Calculations on rhombohedral CaGeTe$_{2}$ (R-3m) with r2SCAN+rVV10 (remark: the crystal is unstable) yield an energy change ΔE on separating out solid tellurium of -0.27 eV per Te atom.